First-principles data

Task: estimate the r2SCAN shifted to the HSE06 gap result for Ba<sub>3</sub>InRhO<sub>6</sub> [R-3c].
Answer: direct absorption onset at α = 1 μm⁻¹ 3.89 eV, calculated onset energy in excess of the band gap E<sub>g</sub> 0.47 eV, direct absorption onset at α = 10 μm⁻¹ 4.78 eV, α<sub>dir</sub>(589 nm) 0.00 per μm and ideal solar conversion efficiency of a 0.5 micron thick PV cell without phonon-assisted absorption 0.1 %

Task: estimate the r2SCAN shifted to the HSE06 gap result for CaSeO<sub>4</sub> [Cmce].
Answer: direct absorption onset at α = 1 μm⁻¹ 6.59 eV, calculated onset energy in excess of the band gap E<sub>g</sub> 0.71 eV, direct absorption onset at α = 10 μm⁻¹ 7.02 eV, α<sub>dir</sub>(589 nm) 0.00 per μm and ideal solar conversion efficiency of a 0.5 micron thick PV cell without phonon-assisted absorption 0.0 %